Computed values

MACE-MPA-0 (machine-learned potential) predicts that W4Mo3 [I4/mmm] has a mean atomic volume of 15.9 Å^3/atom.
HSE12s predicts that trigonal Ti4Si2CN [P-3m1] has a mean atomic volume of 12.3 Å^3/atom.
MACE-MPA-0 (machine-learned potential) gives Sc5PSe4 [I4/m] (+1.6% uniaxial strain along [100]) a mean atomic volume of 20.4 Å^3/atom.
DFT-PBEsol gives Mn7InN2 [P4/mmm] (remark: doubtful) a mean atomic volume of 10.7 Å^3/atom.